1. monoclinic BaP3 [P2_1/c]: PBEsol formation energy -0.7 eV/atom
2. cubic AlNiMnW [F-43m], +3% shear, axes [001] and [110]: PBEsol (remark: without LO-TO splitting) highest zone-center phonon frequency 347 cm-1
3. tetragonal Al4PAs2Sb [I-4], cell parameters taken from Ga4PAs2Sb: r2SCAN theoretical band gap 1.4 eV
4. tetragonal Pt2YCa [P4/mmm]: HSE06 (remark: without LO-TO splitting) highest zone-center phonon frequency 229 cm-1
5. hexagonal Co3Si [P6_3/mmc], uniaxially strained by +2.4% along [0001]: MS-B86bl theoretical band gap 0.0 eV; vs observed: unstrained Co3Si (phase not stated): band gap = 0 eV (metallic, no gap)
6. trigonal AlIn2NAs2 [P3m1]: HSEsol bulk modulus 83 GPa
7. rhombohedral ScGeSbSe4 [R3m]: LDA (remark: doubtful: the gap is so narrow that the bands may be crossed or inverted) theoretical smallest direct gap 0.168 eV
8. triclinic AlGaHgS3Se [P1]: SevenNet-l3i5+D3(BJ) (machine-learned potential) volume 23 Å³/atom
9. CrB-type calcium monosilicide, -3% uniaxial deformation along [100], cell otherwise fixed: LDA density of states within about 0.2 eV of the Fermi level 0.485 states/eV per atom, mean Fermi velocity 3.889 10⁵ m/s, energy relative to the unstrained cell 6.705 meV/atom, uniaxial stress, positive in tension -3.277 GPa
10. trigonal In2Au2MgCa [P-3m1], cell parameters taken from SrMgAu2In2: PET-MAD-S 1.6 (machine-learned potential) lowest optical phonon at the zone centre (negative if imaginary) 34.35 cm⁻¹
11. tetragonal CuCo3 [I4/mmm]: HSE06 net magnetic moment 1.5 μB/atom
12. rhombohedral GaInO3 [R3c]: HSE06 theoretical smallest direct gap 3.499 eV; vs observed: GaInO3 (β-Ga2O3 type, C2/m): band gap = 3.3 eV (approximate)
13. tetragonal AlP (aluminium phosphide) [P4_2/mnm], biaxial ε∥ = +1%, (100) plane: r2SCAN volume 22 Å³/atom
14. Ba2ScO3Cl [P4/nmm]: PBEsol formation energy -3.1 eV/atom
15. Ga4BAs3Sb2 [Cm]: GW (G0W0@HSE06) theoretical smallest direct gap 1.343 eV
16. tetragonal HgMgSi2As4 [I-4], cell parameters taken from MgHgSi2P4: MN15-L theoretical smallest direct gap 1.658 eV
17. monoclinic W4Nb2TaMo [C2/m]: PET-OMat-S (machine-learned potential) shear modulus (Hill average) 85.17 GPa, Young's modulus (Hill average) 228.9 GPa, Poisson's ratio (Hill average) 0.344, longitudinal speed of sound in a polycrystal 4.918 km/s, transverse speed of sound in a polycrystal 2.398 km/s, elastic Debye temperature 313.2 K
18. rhombohedral Mo2BaK2O8 [R-3m], uniaxially strained by -1% along [1-100]: PBEsol (remark: without LO-TO splitting) highest zone-center phonon frequency 907 cm-1
19. monoclinic NaK2RbBr4 [P2/m]: rev-vdW-DF2 hole mass (harmonic mean over directions) 1.247 m_e
20. trigonal W2InLuO8 [P-3m1]: PBEsol bulk modulus 35 GPa
21. tetragonal AlGaSrTe4 [P4/nbm]: r2SCAN (remark: doubtful) static dielectric constant 12
22. orthorhombic Cu4CdCaO6 [Pmm2], +3% (100) biaxial strain, out-of-plane dimension fixed: HSE06 density of states within about 0.4 eV of the Fermi level 0.210 states/eV per atom, energy relative to the unstrained cell 10.19 meV/atom, mean in-plane stress, positive in tension 4.307 GPa
23. orthorhombic Zn2MgSr [Amm2]: r2SCAN+SOC formation energy -0.1 eV/atom
24. Ga2BP3 [P3m1], -0.75% biaxial strain in the (0001) plane: TPSSh theoretical smallest direct gap 1.675 eV
25. cubic Cu4HfLi [F-43m]: PET-OMAD-S (machine-learned potential) volume 13 Å³/atom
26. cubic WVNbTi [F-43m], +1.5% (001) biaxial strain, out-of-plane dimension fixed: r2SCAN mean distance to the nearest neighbour 2.771 Å, shortest distance from V to its first shell of neighbours 2.771 Å, longest distance from V to its first shell of neighbours 2.771 Å
27. trigonal MoNbSe2Te2 [P3m1]: r2SCAN+rVV10 (remark: doubtful: two programs disagree under rVV10) net magnetic moment 0.1 μB/atom
28. tetragonal AgScMg2 [P4mm]: r2SCAN volume 21 Å³/atom
29. Sr3YAl8 [P3m1]: PET-OMat-S (machine-learned potential) shear modulus (Hill average) 42.21 GPa, Young's modulus (Hill average) 100.6 GPa, elastic constant C11 114.9 GPa, elastic constant C12 24.61 GPa, elastic constant C13 25.51 GPa, elastic constant C33 109.0 GPa
30. tetragonal Cd5SSe4 [I-4m2]: PET-MAD-S 1.6 (machine-learned potential) volume 28 Å³/atom
31. cubic AlIr2Mn [Fm-3m], cell parameters taken from MnCo2Al: HSE06 lowest optical phonon at the zone centre (negative if imaginary) 168.1 cm⁻¹
32. tetragonal AlGa2InP4 [I-42m]: DD-RSH-CAM theoretical band gap 2.3 eV